Calculated properties

* bare AlN(10-10), ordered monolayer of the thiol C18H38S (R-SH → RS* + H*, R = octadecyl, H* on a surface anion), 4.32 molecules per nm², 2 per cell: optB88-vdW on rev-vdW-DF2 geometries (remark: this kind of calculation missed its lab check; such changes were mostly too negative) change in work function on coating (the step in the vacuum level, with no band bending) -0.48 eV
* clean monoclinic HfO₂(1̄11), ordered monolayer of the thiol C6H6S (R-SH → RS* + H*, R = phenyl, H* on a surface anion), 2.29 molecules per nm², 1 per cell: r2SCAN+rVV10 on rev-vdW-DF2 geometries (remark: this kind of calculation missed its lab check; such changes were mostly too negative) change in work function on coating (the step in the vacuum level, with no band bending) -0.71 eV
* bare monoclinic WO3(001), ordered monolayer of the phosphonic acid C11H25O4P (R-PO(OH)2 → RPO3H* + H*, R = 11-hydroxyundecyl, H* on a surface anion), 3.69 molecules per nm², 2 per cell: r2SCAN+rVV10 on rev-vdW-DF2 geometries (remark: this kind of calculation missed its lab check; such changes were mostly too negative; protons moved, so the layer isn't quite the equation's product) change in work function on coating (the step in the vacuum level, with no band bending) -1.80 eV
* bare Ru(0001), ordered monolayer of the phosphonic acid C10H6F17O3P (R-PO(OH)2 → RPO3* + H2, R = 1H,1H,2H,2H-perfluorodecyl), 3.17 molecules per nm², 2 per cell: r2SCAN+rVV10 on rev-vdW-DF2 geometries (remark: this kind of calculation missed its lab check; such changes were mostly too negative) change in work function on coating 0.90 eV
* bare W(110) surface, ordered monolayer of the thiol C6H5F9S (R-SH → RS* + ½ H2, R = 1H,1H,2H,2H-perfluorohexyl), 2.83 molecules per nm², 1 per cell: r2SCAN+rVV10 on rev-vdW-DF2 geometries (remark: this kind of calculation missed its lab check; such changes were mostly too negative) change in work function on coating -0.34 eV
* anatase-type TiO₂ with a clean exposed (101) plane, ordered monolayer of the sulfonic acid C6H6O3S (R-SO3H → RSO3* + H*, R = phenyl, H* on a surface anion), 2.58 molecules per nm², 1 per cell: rev-vdW-DF2 (remark: this kind of calculation missed its lab check; such changes were mostly too negative) change in work function on coating (the step in the vacuum level, with no band bending) -1.49 eV
* bare Au(111) surface, ordered monolayer of the phosphonic acid C12H27O3P (R-PO(OH)2 → RPO3* + H2, R = dodecyl), 3.92 molecules per nm², 2 per cell: BEEF-vdW on rev-vdW-DF2 geometries (remark: this kind of calculation missed its lab check; such changes were mostly too negative; without the herringbone reconstruction) change in work function on coating 0.35 eV
* bare α-Al2O3(0001), ordered monolayer of the thiol C6HF5S (R-SH → RS* + H*, R = pentafluorophenyl, H* on a surface anion), 3.41 molecules per nm², 2 per cell: rev-vdW-DF2 (remark: this kind of calculation missed its lab check; such changes were mostly too negative) change in work function on coating (the step in the vacuum level, with no band bending) 1.58 eV
* bare Cu(111), ordered monolayer of the alcohol C18H38O (R-OH → RO* + ½ H2, R = octadecyl), 5.21 molecules per nm², 2 per cell: BEEF-vdW on rev-vdW-DF2 geometries (remark: this kind of calculation missed its lab check; such changes were mostly too negative) change in work function on coating -1.31 eV
* bare Mo(110), ordered monolayer of the carboxylic acid C3H6O2 (R-COOH → RCOO* + ½ H2, R = ethyl), 4.77 molecules per nm², 1 per cell: rev-vdW-DF2 (remark: this kind of calculation missed its lab check; such changes were mostly too negative; a carboxylate has bent over, and binds through its carbon too) change in work function on coating -0.93 eV
* bare Co(0001) surface, ordered monolayer of the phosphonic acid C12H27O3P (R-PO(OH)2 → RPO3* + H2, R = dodecyl), 4.76 molecules per nm², 1 per cell: r2SCAN+rVV10 on rev-vdW-DF2 geometries (remark: this kind of calculation missed its lab check; such changes were mostly too negative) change in work function on coating -1.87 eV
* adsorbate-free Cu₂O(111), ordered monolayer of the sulfonic acid C12H26O3S (R-SO3H → RSO3* + H*, R = dodecyl, H* on a surface anion), 3.23 molecules per nm², 1 per cell: r2SCAN+rVV10 on rev-vdW-DF2 geometries (remark: this kind of calculation missed its lab check; such changes were mostly too negative; a non-stoichiometric surface may be more stable; includes a rearrangement of the surface) change in work function on coating (the step in the vacuum level, with no band bending) -0.99 eV
* OH-terminated α-cristobalite SiO₂(101) (single silanols, 4.9 nm⁻²), ordered monolayer of the silanetriol C7H10O3Si (O-H* + R-Si(OH)3 → O-Si(OH)2R* + H2O, R = benzyl), 4.9 molecules per nm², 2 per cell: optB88-vdW on rev-vdW-DF2 geometries (remark: this kind of calculation missed its lab check; such changes were mostly too negative; the silanes aren't cross-linked) change in work function on coating (the step in the vacuum level, with no band bending) -0.01 eV
* bare TiN(100), ordered monolayer of the phosphonic acid C11H25O3P (R-PO(OH)2 → RPO3H* + ½ H2, R = undecyl), 4.48 molecules per nm², 2 per cell: rev-vdW-DF2 (remark: this kind of calculation missed its lab check; such changes were mostly too negative) change in work function on coating 0.37 eV